Calculated properties

transition-state theory on rev-vdW-DF2//r2SCAN+rVV10 (no better than guessing on published processes) gives the initial uptake of bis(ethylcyclopentadienyl)ruthenium after the inhibitor pyrrole (100 Pa; a full layer wherever it stays) on bare TiN(100) versus methylated amorphous SiO2 (a model of SiOCH), with 2.8 Si-CH3 and 1.4 OH per nm² (precursor at 10 Pa) (remark: this method missed its lab check on sticking probabilities; first steps on ideal surfaces, not a film's selectivity; one patch of a glass that a learned potential made; the limits are for a further step that takes 1 s or no time; the slab may have a lower form; this approach missed its lab check on selectivity; uptake on SiOCH may be too high; uptake on TiN(100) is rough) a lower bound on log10 of the TiN(100):SiOCH uptake-rate ratio at 150 °C of -19.2, a lower bound on log10 of the TiN(100):SiOCH uptake-rate ratio at 250 °C of -16.6, a lower bound on log10 of the TiN(100):SiOCH uptake-rate ratio at 350 °C of -16.7, an upper end of the estimated range of log10 of the TiN(100)-to-SiOCH uptake rate ratio at 150 °C of -9.0, an upper end of the estimated range of log10 of the TiN(100)-to-SiOCH uptake rate ratio at 250 °C of -8.2 and an upper end of the estimated range of log10 of the TiN(100)-to-SiOCH uptake rate ratio at 350 °C of -7.5.